formula, symmetry, functional, result
Li2CaThS4, P2/m, r2SCAN, electron density of states mass 0.92 m_e; effective density of conduction states at 300 K 2.2e+19 per cm³; distance to the next conduction band 0.97 eV; hole mass 1.4 m_e; hole density of states mass 3.6 m_e; effective density of valence states at 300 K 1.7e+20 per cm³
Ca4Pt2AgAu, R-3m, r2SCAN, permittivity at 633 nm (ε1) -7.0; permittivity at 633 nm (ε2) 14
Y2FeSn2, C2/m, r2SCAN, elastic constant (C11) 126 GPa; elastic constant (C12) 50.6 GPa; elastic constant (C13) 33.5 GPa; elastic constant (C22) 132 GPa; elastic constant (C23) 56.8 GPa; elastic constant (C33) 138 GPa
TiCoNiGe, I-4m2, r2SCAN, elastic constant (C11) 265 GPa; elastic constant (C12) 129 GPa; elastic constant (C13) 161 GPa; elastic constant (C33) 237 GPa; elastic constant (C44) 105 GPa; elastic constant (C66) 93.4 GPa
Rb3U3VS8, R-3m, r²SCAN+rVV10, "electrons per atom (filled shells, Rb 4p) 6.0; band centre from the Fermi level (filled shells, Rb 4p) -12.13 eV; electrons per atom (filled shells, U 6d) 2.3; electrons per atom (filled shells, U 5f) 3.0; band centre from the Fermi level (filled shells, U 5f) -0.93 eV; electrons per atom (filled shells, V 3d) 3.7"
FeSiO3, C2/c, r²SCAN+U, mean Bader basin volume (Fe) 10.3 Å³; mean Bader basin volume (Si) 2.8 Å³; mean Bader basin volume (O) 14.2 Å³
NiP5O14, P21/c, r²SCAN+U, nearest neighbours (P–O) 1.46 Å; nearest neighbours (Ni–O) 2.03 Å
double perovskite Sr2CoNbO6, Fm-3m, r²SCAN + SOC, valence spin splitting 0.00 meV; valence spin splitting coefficient α 0.00 eV Å; conduction spin splitting 0.00 meV; conduction spin splitting coefficient α 0.00 eV Å
Na2AgTcF8, Cmmm, r2SCAN, volume 14.3 Å³ per atom
Na4Cd3(CO3)4(OH)2, P21/c, HSE06, calculated least direct gap 4.93 eV; calculated band gap with spin-orbit coupling 4.81 eV
ZrTi2Ni3PdAs4, Pm, r2SCAN, bulk modulus 145 GPa
MgNiGe, I4/mmm, r2SCAN, mean Bader basin volume (Mg) 6.1 Å³; mean Bader basin volume (Ni) 14.8 Å³; mean Bader basin volume (Ge) 25.7 Å³